Calculations on an In atom (bonded to 4 O; 3.03 Å from the defect) at an O vacancy holding two H (charge +2; as one H on metal and a hydroxyl; the missing O was bonded to 1 In, 1 Ga and 1 Zn; nearest metals Ga at 1.6 Å, Zn at 2.0 Å, Zn at 3.0 Å, In at 3.0 Å and In at 3.6 Å) in InGaZnO4 (amorphous, low density, 5.24 g/cm³) with LAK on r²SCAN geometries (remark: such values missed their lab check, which had only other elements; a learned potential made the glass) yield a quadrupole coupling C_Q of ¹¹⁵In of 457 MHz.